Computed values

Formula  System  Functional  Remark  ΔVL on adsorption with respect to the adsorbate-free substrate [eV]
Si(100)-(2×1) with two H atoms per dimer, one at each end  adsorbed product of the step Si-H* + VO(OiPr)3 → Si-VO(OiPr)2* + iPrOH, surface coverage 0.85 nm⁻²  r2SCAN on r2SCAN+rVV10 geometries  the product may have lower forms  -0.46